Computed values

* Lu2Ba3S6 (I4/mmm): DFT-HSE06 (remark: doubtful: it includes the strain energy of another functional's geometry) ΔE_f -2.26 eV per atom
* IrAl6Si2 (P-62m): DFT-PBEsol ΔE_f -0.29 eV per atom
* PdCs2F3Cl (Amm2): PET-MAD-S 1.6 (machine-learned potential) ΔE_f -2.21 eV per atom
* cuprite Cu2O: DFT-HSE06 (remark: doubtful: it includes the strain energy of another functional's geometry) ΔE_f -0.49 eV per atom [measured: formation enthalpy -0.59802 eV/atom (298.15 K)]
* GaKF3 (P-1): vdW-DF2 ΔE_f -2.79 eV per atom
* InAuNi2 (P4/mmm): rev-vdW-DF2 ΔE_f -0.12 eV per atom
* Zr2HfO6 (Cm): MACE-MPA-0 (machine-learned potential) ΔE_f -3.52 eV per atom
* KNaGa2Si2 (P4mm): PET-OMat-S (machine-learned potential) ΔE_f -0.03 eV per atom
* TiBaLi2O4 (I-42m): RPA@r2SCAN ΔE_f -2.84 eV per atom
* VTiSi2 (Pmc21): vdW-DF3-opt1 (remark: doubtful: it includes the strain energy of another functional's geometry) ΔE_f -0.56 eV per atom
* BiTlAu2Cl6 (R-3): DFT-r2SCAN (remark: doubtful: it relaxed to a cell whose proportions differ from the given one's by over 8%) ΔE_f -0.71 eV per atom
* HfSr2Te4 (Pbam): AM05 (remark: doubtful: it includes the strain energy of another functional's geometry) ΔE_f -1.22 eV per atom
* Ga4BNP4 (Cm): r2SCAN+SOC (remark: doubtful: it includes the strain energy of another functional's geometry) ΔE_f -0.35 eV per atom
* InZnPdBa (R3m): r2SCAN+SOC ΔE_f -0.53 eV per atom
* SnCdK2S4 (I-42m): DFT-PBEsol ΔE_f -0.88 eV per atom
* Ag2SrSe2 (R-3m): DFT-PBEsol ΔE_f -0.79 eV per atom
* LaPdAs (I41md): r2SCAN+rVV10 ΔE_f -1.36 eV per atom
* K2Ca2SbBi (P4mm): DFT-HSE06 ΔE_f -0.86 eV per atom
* Pb4CaSe5 (I4/m): PET-OMat-S (machine-learned potential) ΔE_f -0.85 eV per atom
* BiCu2LaO2Se2 (P4mm): DFT (LDA) ΔE_f -1.50 eV per atom
* BaCdPt2O6 (Amm2): DFT (LDA) (remark: doubtful: it includes the strain energy of another functional's geometry) ΔE_f -1.41 eV per atom
* CrTa5 (P4/mmm): PET-OMat-S (machine-learned potential) ΔE_f 0.02 eV per atom
* Sc2Te (P-3m1): DFT (LDA) (remark: doubtful: it includes the strain energy of another functional's geometry) ΔE_f -0.61 eV per atom
* Ni2TaSi2 (I4/mmm): r2SCAN+rVV10 ΔE_f -0.53 eV per atom